First-principles data

Task: estimate the LDA result for silicon substituting for carbon (SiC) in hexagonal TiCrC2 (P6_3/mmc, hexagonal) (1 of 16 replaced) (remark: doubtful: it includes the strain energy of another functional's geometry).
Answer: substitution energy E_sub 2.60 eV

Task: estimate the HSE06 result for potassium substituting for strontium (KSr) (site 1 of 2) in tetragonal BaSr3Ti4O12 (P4/mmm, tetragonal) (1 of 6 replaced).
Answer: substitution energy E_sub 5.49 eV

Q: What does optB86b-vdW give for scandium substituting for zirconium (ScZr) in orthorhombic ZrTe5 (Cmcm, orthorhombic) (1 of 6 replaced) (remark: doubtful: it includes the strain energy of another functional's geometry)?
A: The substitution energy E_sub is 0.05 eV.

Q: What does PBEsol give for arsenic substituting for nitrogen (AsN) (site 1 of 3) in rhombohedral Hf6CN5 (R-3, rhombohedral) (1 of 20 replaced)?
A: The substitution energy E_sub is 4.81 eV.